Computed values

1. Ag2CdGeTe2Se2 [Fmm2]: r2SCAN+rVV10 elastic tensor component C$_{44}$ 13.0 GPa, elastic tensor component C$_{55}$ 18.0 GPa, elastic tensor component C$_{66}$ 7.8 GPa
2. ZrTe$_{2}$S [P2$_{1}$/m]: r2SCAN+rVV10 elastic tensor component C$_{46}$ 1.9 GPa
3. PdIrLa [Imma]: r²SCAN elastic tensor component C$_{44}$ 63.7 GPa, elastic tensor component C$_{55}$ 57.6 GPa, elastic tensor component C$_{66}$ 34.3 GPa
4. WGdB$_{4}$ [Pbam]: r²SCAN elastic tensor component C$_{11}$ 501 GPa, elastic tensor component C$_{12}$ 78.1 GPa, elastic tensor component C$_{13}$ 104 GPa, elastic tensor component C$_{22}$ 497 GPa, elastic tensor component C$_{23}$ 113 GPa, elastic tensor component C$_{33}$ 436 GPa
5. Ir$_{3}$Lu$_{2}$Si$_{5}$ [Ibam]: r²SCAN elastic tensor component C$_{44}$ 86.8 GPa, elastic tensor component C$_{55}$ 35.5 GPa, elastic tensor component C$_{66}$ 85.5 GPa
6. alpha-V$_{2}$CoO$_{6}$ [C2/m]: r2SCAN+U elastic tensor component C$_{44}$ 53.0 GPa, elastic tensor component C$_{55}$ 49.6 GPa, elastic tensor component C$_{66}$ 53.5 GPa, elastic tensor component C$_{15}$ -21.9 GPa, elastic tensor component C$_{25}$ -48.6 GPa, elastic tensor component C$_{35}$ -51.6 GPa
7. BaSCNCl [P2$_{1}$/m]: r²SCAN elastic tensor component C$_{11}$ 74.1 GPa, elastic tensor component C$_{12}$ 23.6 GPa, elastic tensor component C$_{13}$ 21.1 GPa, elastic tensor component C$_{22}$ 46.9 GPa, elastic tensor component C$_{23}$ 21.7 GPa, elastic tensor component C$_{33}$ 30.7 GPa
8. Zn2CrN3 [Cmc21]: r²SCAN elastic tensor component C$_{44}$ 59.3 GPa, elastic tensor component C$_{55}$ 60.1 GPa, elastic tensor component C$_{66}$ 62.9 GPa